PBE0@PBE run on AlAs, (110) thin film, approx. thickness 10 Å, Sb instead of the outermost As finished: electron affinity = 3.99 eV
GGA-PBE run on (010)-oriented orthorhombic W2GeSi3 surface in Amm2, no. 38, slab thickness = 9.1 Å (remark: doubtful) finished: electronic DOS in a window of about ±0.2 eV centered on the Fermi energy = 0.473 states/eV per atom
GGA-PBE run on Zn4S3Se in Cm, (010) surface, 9.8 Å film finished: ionization potential = 5.96 eV
r²SCAN+D3(BJ) run on 3R-MoS2 in R3m, no. 160, atomically thin sheet, layer count 2 (remark: doubtful) finished: electron affinity = 4.40 eV [measured: MoS2 (P63/mmc): electron affinity 4 eV]